DFT results

## amorphous Si3N4 with 4.3 NH2 and 4.3 NH per nm², reaction [C6H3N3]H* + RuO4 → [C6H3N3]ORuO2(OH)* at a full inhibitor layer of benzotriazole (bound by benzotriazole + NH2* → C6H4N3* + NH3; 3.4 per nm²), 1.16 nm² cell, gas at 10 Pa
transition-state theory on optB88-vdW//r2SCAN+rVV10 results
remark: not checked against measurements; its edge-sharing tetrahedra may be unusually reactive; one patch of a glass that a learned potential made; the slab has a lower form; with estimated vibrations
Arrhenius activation energy at 250 °C, relative to the adsorbed state: 0.91 eV
log10 of the rate constant from the adsorbed state in s⁻¹ at 250 °C: 3.0
log10 of the backward rate constant (s⁻¹) at 250 °C: -2.1
base-10 logarithm of the reactive sticking coefficient, 250 °C: -5.9

## CH$_{3}$-functionalized a-SiO$_{2}$ with 4.1 Si-CH$_{3}$ sites per nm², In atom (in C2H6In; bonded to 2 C, and to O of the surface) of reacted InMe3 (split into C2H6In (on O) and CH3 (on Si)), areal coverage of 0.69 per square nanometer
r2SCAN on r2SCAN+rVV10 geometries results
remark: one small patch, and a learned potential made the glass; other products may be lower
ground-state QTAIM charge of In: 1.35 e
Bader charge of In with the core hole (hole charge included): 1.75 e
Bader electrons gained by the adsorbate upon core-hole creation (overestimates the charge transfer): 0.18

## Gd-doped, O-deficient tetragonal HfO$_{2}$ (P42/nmc) with Gd on 12.5% of cation sites and compensating vacancies on 3.12% of O sites, epitaxially strained to the (001) plane of the polar phase at 0% biaxial strain, in its own lowest-energy orientation, single Hf$_{28}$Gd$_{4}$O$_{62}$ SQS
r2SCAN+rVV10 results
remark: not checked against measurements; the tetragonal cell is distorted, and is tetragonal only on average
shortest cell edge in the pseudocubic setting: 5.065 Å
second-longest pseudocubic lattice parameter: 5.118 Å
long-axis lattice parameter of the pseudocubic cell: 5.256 Å

## Rh [Fm$\bar{3}$m], free-standing 1.76 nm thick (111) film, thickness: 8 atomic layers, top-side adsorbate: ordered F at 8 atoms/nm², temperature: 300 K, transport direction: [1$\bar{2}$1]
RPBE on rescaled r2SCAN geometries results
remark: not checked against measurements; for the clean film: the relaxation wasn't fully converged; for the clean film: functionals differ widely on its moments
ballistic conductance normalized to the clean-film value in the same crystallographic direction: 0.937

## Ca-doped polar orthorhombic Hf$_{0.5}$Zr$_{0.5}$O$_{2}$ (Pca2₁) with Ca on 3.12% of cation sites and charge-compensating vacancies on 1.56% of O sites, biaxially strained (+1%) (001) film, one Zr$_{16}$Hf$_{15}$CaO$_{63}$ special quasi-random supercell, monodomain state, direction 1 the long axis and direction 3 the polar axis, with P measured from fluorite
DFT-PBEsol results
remark: not checked against measurements
piezoelectric charge constant d$_{33}$,f of a clamped film, perpendicular to the film plane: -4.48 pm/V

## Σ59 (3 3 10)[1-10] symmetric tilt grain boundary in bcc W
DFT (r2SCAN) results
d$_{min}$(W-W): 2.51 Å

## gas-phase ion-pair formation e⁻ + InH2Et → InH2⁻ + C2H5⁺ + e⁻
ωB97M-V//ωB97X-D3(BJ) results
remark: not checked against measurements
0 K thermochemical threshold energy: 9.15 eV

## InGaZnO$_{4}$ in a low-density amorphous state at 5.53 g/cm³, Ga atom (bonded to 4 O; 3.18 Å from the defect) at an O vacancy holding one H (charge -1; as H on metal; the missing O was bonded to 2 In, 1 Ga and 1 Zn; nearest metals Zn at 1.9 Å, Ga at 2.0 Å, In at 2.6 Å, In at 2.8 Å and Ga at 3.2 Å)
DFT (r2SCAN) results
remark: not checked against measurements; a learned potential made the glass; metals trap two of the electrons, and in HSE06 such forms are almost never as stable as charge +1; without the cell's charged background, about 0.2 eV higher per unit of positive charge; with the core hole its sign may differ
initial-state Ga 1s core-level binding energy shift relative to the Ga average in the defect-free film: 0.50 eV
initial-state ΔBE(Ga 1s) vs. the same atom without the defect: 0.17 eV